At the DFT-HSE06 level, Zn2CdHg2Se2Te3 (P1) (P1 order with 54% unlike pairs) (remark: doubtful: it includes the strain energy of another functional's geometry) shows an energy per atom referenced to the Cm-ordered phase with 54% unlike pairs of -0.092 meV per atom.
According to AM05, copper zinc germanium sulfide (Ama2, no. 40) (-1.5% equibiaxial strain in (100)) has a theoretical band gap E_g of 0.00 eV. In experiments on unstrained Cu2ZnGeS4 (orthorhombic, Pmn21), the band gap is 2.1 eV.